| compound | space group | functional | shear modulus [GPa] | Young's modulus [GPa] |
|---|---|---|---|---|
| rhombohedral RbNdTe2 | R-3m | r2SCAN+rVV10 | 18 | 45 |
| Sc4HfN4 | R-3m | r2SCAN+rVV10 | 98 | 246 |
| tetragonal ordered CdSe0.2S0.8 | I-4m2 | r2SCAN+rVV10 | 16 | 43 |
| orthorhombic NiIrSi | Pnma | r2SCAN | 78 | 212 |
| tetragonal TlNi2S2 | I4/mmm | r2SCAN | 19 | 50 |
| rhombohedral Mn3FeS6 | R-3 | r2SCAN+rVV10 | 38 | 94 |
| orthorhombic Mg2RhIn5 | Cmcm | r2SCAN | 17 | 47 |
| monoclinic BaBeSiO4 | Cm | r2SCAN | 34 | 91 |
| hexagonal ScRuSi | P-62m | r2SCAN | 108 | 268 |
| tetragonal Ti2MoPb | P4/mmm | r2SCAN+rVV10 | 59 | 156 |
| SrGeO3 | P21/c | r2SCAN | 32 | 83 |
| CuIn3P2Te2 | P-4m2 | r2SCAN+rVV10 | 27 | 70 |